At the r2SCAN meta-GGA level, substitutional Se on the Sb site (next to 1 Al and 3 In) in InAl5P4Sb2 [P3m1] (1-in-6 replacement) shows a density of states N(E) averaged over approximately EF ± 0.4 eV of 0.175 states/eV per atom.
According to r2SCAN-L, the (110) surface plane of CaZn3Ge2 [C2/m] (7.8 Å thick film) (remark: doubtful: it includes the strain energy of another functional's geometry) has a specific surface energy of 0.67 J/m^2.
At the HSE06 hybrid DFT level, substitutional Zn on the Al site in AgCuAl2Te4 [I-42m] (1-in-8 replacement) shows a calculated maximum gap around the Fermi energy of 1.419 eV and a calculated HOMO-LUMO gap of 0.000 eV.
At the HSE06 hybrid DFT level, a two-dimensional crystal of TiSn2Pt2Se10 shows a calculated maximum gap around the Fermi energy of 0.890 eV and a calculated HOMO-LUMO gap of 0.890 eV.
According to vdW-DF3-opt1, the (100) surface plane of YTaGe [P4/nmm] (10.0 Å thick film) has a calculated band gap Eg of 0.00 eV.
At the r2SCAN+SOC level, Zr5Ru [C2/m] shows a density of states N(E) averaged over approximately EF ± 0.2 eV of 1.139 states/eV per atom.
At the DFT (PBEsol) level, the (100) surface plane of PbCd4Te5 [Imm2] (9.2 Å thick film) shows a VBM depth below vacuum of 5.01 eV.
At the B3PW91 level, substitutional Cl on the O site (site 1 of 4) in α-Cu2As2O7 (1-in-28 replacement) (remark: not the ground state) shows a calculated HOMO-LUMO gap of 0.000 eV, a cell spin magnetic moment of 7 Bohr magnetons and a largest single-site spin moment (m_max) of 0.688 Bohr magnetons.
According to DFT-LDA, the (110) surface plane of TaMn2Ge [Fm-3m] (10.4 Å thick film) has a net spin moment of 0.61 μB/atom.
At the revTPSS level, substitutional Rh on the Au site in A15 Ti3Au (1-in-8 replacement) shows a density of states N(E) averaged over approximately EF ± 0.4 eV of 1.146 states/eV per atom.
At the r2SCAN meta-GGA level, substitutional Ba on the K site (site 2 of 2) in ordered KLi2As0.5Sb0.5 [Pmm2] (1-in-8 replacement) shows a cell spin magnetic moment of 0.926 Bohr magnetons and a largest single-site spin moment (m_max) of 0.172 Bohr magnetons.
According to PET-OMat-S+D3(BJ) (machine-learned potential), substitutional Sb on the Te site in ordered AgAlSe1.5Te0.5 [C2] (1-in-4 replacement) has a substitutional energy of 1.40 eV.
According to DFT (PBEsol), B substituting for C (site 1 of 3) in Ge2Si3C3 [Pm] (1 in 12) has a substitutional energy of -0.67 eV.
According to PET-OMat-S (machine-learned potential), MnFe4Pt2Ni3 [P4mm] has a modulus of rigidity (Hill average) of 77.77 GPa, a VRH Young's modulus of 167.4 GPa, a second-order elastic constant C11 of 181.9 GPa, a second-order elastic constant C12 of -61.95 GPa, a second-order elastic constant C13 of 56.41 GPa and a second-order elastic constant C33 of 181.1 GPa.
At the HISS level, the (11-20) surface plane of CsLaTe2 [R3m] (9.3 Å thick film) shows a calculated band gap Eg of 2.68 eV.
According to DFT (PBEsol), the (010) surface plane of Ba6PtS5 [C2/m] (20.1 Å thick film) has an EA of 2.21 eV.